Simulation summary

Calculations on interstitial Au in MgAl2O4 spinel (Fd-3m) with r2SCAN with HSE06 band edges (remark: a lower state may be missing) yield a lowest charge state that is stable of -1 e.
Calculations on gadolinium at the germanium position in alpha-quartz GeO2 (P3121, #152) with r2SCAN with HSE06 band edges (remark: a further charge may be stable; this method missed its lab check) yield a lowest charge state that is stable of -1 e.
With r2SCAN+rVV10 with HSE06 band edges, we obtain for arsenic at the gallium position in gallium aluminum antimonide (GaAlSb2) (P-4m2, #115) (alloy with ordered site occupancies) a lowest charge state that is stable of 0.00 e.
Calculations on interstitial Mg in InAl3As4 (P-43m) (an ordered alloy) with r2SCAN with HSE06 band edges (remark: a further charge may be stable; a lower state may be missing; the guest may have taken a host atom's site) yield a lowest charge state that is stable of 0.00 e.
With DD-RSH-CAM, we obtain for lead at the aluminum position in Al7BN8 (Cm, #8) (ordered alloy, Wyckoff position 4b, coordinated by 4 N at an average distance of 1.90 Å) (remark: the carriers may be the host's own; a charge may not be stable; this method missed its lab check) a lowest charge state that is stable of -3 e.
Calculations on manganese at an interstitial site in Zn4SeS3 (P-43m, #215) (alloy with ordered site occupancies) with r2SCAN with HSE06 band edges (remark: a lower state may be missing; a charge may not be stable) yield a lowest charge state that is stable of -1 e.
Calculations on silicon at the sulfur position in Ge4SeS3 (P-1, #2) (alloy with ordered site occupancy, 2i crystallographic site with 3 adjacent germanium atoms, 2.44 Å away on average) with r2SCAN+rVV10 with HSE06 band edges (remark: a further charge may be stable) yield a lowest charge state that is stable of -2 e.
With r2SCAN with HSE06 band edges, we obtain for nickel at the tin position in zinc tin oxide (Zn2SnO4) (P4122, #91) (remark: a further charge may be stable; this method missed its lab check) a lowest charge state that is stable of -2 e.
Calculations on platinum at the molybdenum position in rhombohedral MoS2 with HSE06 (remark: a charge may not be stable) yield a lowest charge state that is stable of -2 e.
With r2SCAN with HSE06 band edges, we obtain for nitrogen at an interstitial site in rhombohedral LaAlO3 (R-3c, #167) (remark: a lower state may be missing; the guest may have taken a host atom's site; a further charge may be stable) a lowest charge state that is stable of -3 e.
Calculations on vanadium at the zirconium position in zircon (ZrSiO4) with DD-RSH-CAM (remark: the carriers may be the host's own; a charge may not be stable; this method missed its lab check) yield a lowest charge state that is stable of -3 e.
Calculations on gold at the hafnium position in CdI2-type HfS2 with r2SCAN+rVV10 with HSE06 band edges (remark: a charge may not be stable; a lower state may be missing; a further charge may be stable) yield a lowest charge state that is stable of -3 e.